Calculated properties

Crystal & Space group & System & Theory & Remark & Result \\
\hline
dimolybdenum carbide & Pbcn & dissolved Si, element-rich limits at μ$_{i}$ = μ$_{i}$(pure element) or where a vacancy formation energy reaches zero, other compounds neglected & DFT-r2SCAN & this method missed its lab check & equilibrium activation energy of diffusion by Mo vacancies, from its most stable site (Mo-rich) 4.69 eV; equilibrium activation energy of diffusion by Mo vacancies, from its most stable site (C-rich) 4.44 eV \\
Mo$_{3}$Al & Pm$\bar{3}$n & dissolved Ge, element-rich limits at μ$_{i}$ = μ$_{i}$(pure element) or where a vacancy formation energy reaches zero, other compounds neglected & RPBE on r2SCAN geometries & the same calculation in r2SCAN missed its lab check; this route is in doubt & equilibrium activation energy of diffusion by Mo vacancies, from its most stable site (Mo-rich) 6.83 eV; equilibrium activation energy of diffusion by Mo vacancies, from its most stable site (Al-rich) 5.29 eV \\
molybdenum mononitride & Pnma & dissolved Sn, element-rich limits at μ$_{i}$ = μ$_{i}$(pure element) or where a vacancy formation energy reaches zero, other compounds neglected & RPBE on r2SCAN geometries & the same calculation in r2SCAN missed its lab check; the perfect host can distort, which makes this less sure; this route is in doubt & equilibrium activation energy of diffusion by Mo vacancies, from its most stable site (Mo-rich) 2.30 eV; equilibrium activation energy of diffusion by Mo vacancies, from its most stable site (N-rich) 1.86 eV \\
molybdenum disilicide & I4/mmm & dissolved Mn, element-rich limits at μ$_{i}$ = μ$_{i}$(pure element) or where a vacancy formation energy reaches zero, other compounds neglected & DFT-r2SCAN & this method missed its lab check; may not be converged with the cell's size; this route is in doubt & equilibrium activation energy of diffusion by Mo vacancies, from its most stable site (Mo-rich) 10.90 eV; equilibrium activation energy of diffusion by Mo vacancies, from its most stable site (Si-rich) 8.75 eV \\
MoP & P-6m2 & dissolved Bi, rich limits set by the pure elements or spontaneous vacancies, ignoring other compounds & optB86b-vdW on r2SCAN geometries & the same calculation in r2SCAN missed its lab check; this route is in doubt & equilibrium activation energy of diffusion by Mo vacancies, from its most stable site (Mo-rich) 8.37 eV; equilibrium activation energy of diffusion by Mo vacancies, from its most stable site (P-rich) 4.36 eV \\
molybdenum monocarbide & P$\bar{6}$m2 & dissolved V, element-rich limits at μ$_{i}$ = μ$_{i}$(pure element) or where a vacancy formation energy reaches zero, other compounds neglected & PBEsol on r2SCAN geometries & the same calculation in r2SCAN missed its lab check & equilibrium activation energy of diffusion by Mo vacancies, from its most stable site (Mo-rich) 9.21 eV; equilibrium activation energy of diffusion by Mo vacancies, from its most stable site (C-rich) 8.76 eV \\